Computed values

Task: estimate the DFT (PBEsol) result for Fe4SnGe7 [Amm2, orthorhombic] (under biaxial strain of +2% in the (100) plane, other dimensions fixed).
Answer: ⟨d_NN⟩ 2.528 angstrom, minimum first-shell distance around Sn 2.656 angstrom and maximum first-shell Sn–neighbour separation r_max 3.225 angstrom

Q: What does WC give for a sheet of Ge2SSe (+4.8% in-plane biaxial strain)?
A: The ΔE vs. the undeformed cell is 32.73 meV per atom and the average in-plane stress σ_2D (+ tensile, − compressive) is 2.332 N/m.

Task: estimate the PET-OMAD-S (machine-learned potential) result for Zn5SSe3Te [Imm2, orthorhombic] (+1.5% equibiaxial strain in (001)).
Answer: average volume per atom 23.0 Å^3/atom

Q: What does DFT-LDA give for InScNAs [P3m1]?
A: The C44 is 19.30 GPa.

Task: estimate the HSE06@PBE result for β-Ge3N4 [P63/m] (started as P63/m).
Answer: theoretical VBM–CBM gap 3.63 eV

Task: estimate the DFT (PBEsol) result for CoAgCu3 [I4mm, tetragonal] (+0.8% equibiaxial strain in (001)).
Answer: mean density of states in a window of roughly ±0.2 eV centred on E_F 0.702 states/eV per atom, DOS spin polarization near E_F -60.79 %, maximum local spin moment 1.556 Bohr magnetons, ΔE vs. the undeformed cell 0.651 meV per atom and average in-plane stress (tensile positive) 1.034 GPa

Task: estimate the DFT (PBEsol) result for Cd3Se3O10 [P2_1, monoclinic] (under biaxial strain of -4.5% in the (010) plane, other dimensions fixed) (remark: doubtful).
Answer: ΔE vs. the undeformed cell 25.45 meV per atom

Task: estimate the DFT (PBE) result for B2 MgAu.
Answer: mean density of states in a window of roughly ±0.2 eV centred on E_F 0.284 states/eV per atom, mean carrier speed at the Fermi energy 13.63 10⁵ m/s, Hill-averaged shear modulus G_H 35.86 GPa, polycrystalline Young's modulus (Hill) 94.32 GPa and C44 55.88 GPa

Task: estimate the HSE06@PBE result for 6H-carborundum [P6_3mc, hexagonal].
Answer: theoretical E_g^dir 4.159 eV
In the lab, SiC (cubic, F-43m) shows a smallest direct gap of 6.0 eV (300 K).

Task: estimate the WC result for Cr3Ge [Cmmm, orthorhombic] (remark: doubtful: it includes the strain energy of another functional's geometry).
Answer: ΔE relative to Pm-3m 50.69 meV per atom

Q: What does DFT-LDA give for SnGeGaSb3Te8 [Pm, monoclinic]?
A: The mean density of states in a window of roughly ±0.4 eV centred on E_F is 0.407 states/eV per atom.

Q: What does r2SCAN meta-GGA give for Ga6AlN7 [C2/m, monoclinic] (+1% equibiaxial strain in (100))?
A: The average electron effective mass is 0.26 mₑ.

Task: estimate the DFT (PBE) result for Na2VAlO4 [C2/m, monoclinic] ((010)-layered antiferromagnetic order).
Answer: average volume per atom 10.2 Å^3/atom

Q: What does DFT-LDA give for In4NAs3 [Pmm2] (-2% biaxial strain in the (010) plane)?
A: The mean density of states in a window of roughly ±0.2 eV centred on E_F is 0.060 states/eV per atom, the ΔE vs. the undeformed cell is 7.869 meV per atom and the average in-plane stress (tensile positive) is -2.562 GPa.

Q: What does PET-MAD-S 1.6 (machine-learned potential) give for Cd2SSe [Pm, monoclinic] (uniaxial strain ∥ [100]: -0.5%)?
A: The average volume per atom is 27.0 Å^3/atom.

Task: estimate the DFT (PBE) result for Sc2V2NiAu [P4/mmm].
Answer: mean density of states in a window of roughly ±0.2 eV centred on E_F 1.024 states/eV per atom

Q: What does DFT (PBEsol) give for Si5Ge3 [P-43m, cubic] (remark: without LO-TO splitting)?
A: The top zone-centre optical mode is 466 cm^-1.

Task: estimate the DFT-LDA result for alpha-Sr2VO4 [I4/mmm].
Answer: magnetic moment 0.11 μB/atom

Task: estimate the SevenNet-0 (machine-learned potential) result for tetragonal lead titanium oxide (uniaxial strain ∥ [001]: -2.25%).
Answer: ΔE vs. the undeformed cell 0.464 meV per atom and σ_uniaxial (tensile > 0) -0.423 GPa

Q: What does DFT-LDA give for HgZn3S4 [P3m1] (-1.5% biaxial strain in the (0001) plane)?
A: The hole effective mass (harmonic mean over directions) is 0.375 mₑ.

Task: estimate the r2SCAN meta-GGA result for CuIn5Se8 [F-43m, cubic].
Answer: average volume per atom 25.5 Å^3/atom

Q: What does revPBE give for NiAs-type ZrTe [P63/mmc]?
A: The mean density of states in a window of roughly ±0.2 eV centred on E_F is 0.398 states/eV per atom.

Task: estimate the DFT (PBE) result for SiGe [P3m1, trigonal] (at 2 GPa).
Answer: theoretical VBM–CBM gap 0.38 eV
In experiments on Si0.5Ge0.5 (alloy, amorphous), the optical gap is 1.43 eV (film, hydrogenated a-Si,Ge:H, about 50 at.% Ge, magnetron sputtered, Tauc plot).

Task: estimate the r2SCAN meta-GGA result for Au9HgSn2 [C2, monoclinic] (+3% equibiaxial strain in (001)).
Answer: unit-cell parameter a 9.357 angstrom, lattice parameter b 5.376 angstrom, cell parameter along the c axis 9.608 angstrom, crystal density 15.90 g/cm3, ⟨d_NN⟩ 2.844 angstrom and minimum first-shell distance around Sn 2.828 angstrom

Q: What does DFT (PBEsol) give for Pb4GeSn3 [Cm, monoclinic]?
A: The ΔH_f is 0.21 eV per atom.

Task: estimate the PET-OMAD-S (machine-learned potential) result for W2CrO9 [P-3m1, trigonal].
Answer: bulk modulus K 224 GPa

Task: estimate the DFT (PBE) result for YAu2Si2 [I4/mmm, tetragonal].
Answer: ρλ product along [001] 14.89 10⁻¹⁶ Ω m²

Task: estimate the DFT (PBE) result for A15 vanadium-gallium [Pm-3n, cubic] (uniaxial strain ∥ [001]: +2.25%).
Answer: average volume per atom 13.8 Å^3/atom

Task: estimate the r2SCAN meta-GGA result for Pd2Ru2GeSi [P-6m2].
Answer: average volume per atom 13.9 Å^3/atom

Task: estimate the DFT (PBE) result for VTaO4 [Cmmm, orthorhombic].
Answer: maximum first-shell V–neighbour separation r_max 2.053 angstrom

Task: estimate the DFT (PBE) result for Zr2NbN3 [Immm].
Answer: unit-cell parameter a 3.203 angstrom, lattice parameter b 4.531 angstrom, cell parameter along the c axis 9.642 angstrom, crystal density 7.533 g/cm3, ⟨d_NN⟩ 2.255 angstrom and minimum first-shell distance around Nb 2.265 angstrom

Q: What does GW (G0W0@PBEsol) give for InGaS2 [R3m, rhombohedral]?
A: The theoretical E_g^dir is 1.828 eV.